Calculated properties

According to detailed balance with unit sticking on RPBE//rev-vdW-DF2, CHCNH2 adsorbed on the Al/Cu-terminated (101) surface of θ-CuAl2 (remark: the same calculation in rev-vdW-DF2 missed its lab check on binding energies) has a log10 of the desorption rate constant in s⁻¹ (200 °C) of -0.5, a log10 of the desorption rate constant in s⁻¹ (300 °C) of 2.7 and a log10 of the desorption rate constant in s⁻¹ (400 °C) of 4.9.

At the detailed balance with unit sticking on optB88-vdW//rev-vdW-DF2 level, Al(N(CH3)2)I2/Al-terminated D0₂₃-ZrAl3(110) (remark: the same calculation in rev-vdW-DF2 missed its lab check on binding energies; some starts fell apart, so it may be short-lived) shows a log10 of the desorption rate constant in s⁻¹ (200 °C) of -10.4, a log10 of the desorption rate constant in s⁻¹ (300 °C) of -5.4 and a log10 of the desorption rate constant in s⁻¹ (400 °C) of -1.9.